First-principles data

r²SCAN predicts that a random alloy of B0.867Ni0.133As (F-43m) has a mixing energy of 59.8 meV/atom, an interaction parameter of 1.035 eV per shared site, a density of 5.40 g/cm³ and a volume above Vegard's law of -0.3 %. RPA+ on r2SCAN's orbitals gives N migration by the interstitial mechanism in HfO2 (monoclinic, charge +3) (remark: this method missed its lab check) a migration barrier (within the (1 0 0) plane) of 1.68 eV. r²SCAN predicts that the AgSnVO5(11-2) surface (C2/c) (top layer O, then O and AgVO) has a surface energy of 0.90 J/m2. r2SCAN+rVV10 predicts that the Bi8Se7(0001) surface (P-3m1) (top layer Se, then Bi, Se, Bi, Se, Bi, Bi, Se, Bi, Se, Bi, Se, Bi, Bi, Se, Bi, Se, Bi, Se and Bi and, on the other side, top layer Se, then Bi, Se, Bi, Se, Bi, Bi, Se, Bi, Se, Bi, Se, Bi, Bi, Se, Bi, Se, Bi, Se, Se, Bi, Se, Bi, Se, Bi, Bi, Se, Bi, Se, Bi, Se, Bi, Bi, Se, Bi, Se, Bi, Se and Bi) has a mean surface energy of 0.15 J/m², a cleavage energy of 19.3 meV/Å² and a mean tensile surface stress averaged over directions of 0.2 N/m. r²SCAN gives the (10-1) surface of CuNb3O8 (P21/c) (ending in 4 O over Nb) a surface energy of 0.88 J/m2. HSE06 predicts that a pair made of N at the O position and Y at the Hf position in HfSiO4 (I4_1/amd) (remark: the host may rearrange around N_O–Y_Hf(+1)) has a transition level above valence band (+1/0) of 1.52 eV and a transition level below conduction band (+1/0) of 5.72 eV. HSE06 predicts that F at the O position in BiBO3 (P2_1/c) (site 4e at 0.17 0.62 0.47) (remark: further charges may be stable) has a transition level above valence band (+1/-1) of 3.24 eV and a transition level below conduction band (+1/-1) of 1.19 eV. r²SCAN gives the LaPd2Si2(101) surface (I4/mmm) (top layer half a plane of La, then Pd) a tensile surface stress averaged over directions of 1.2 N/m.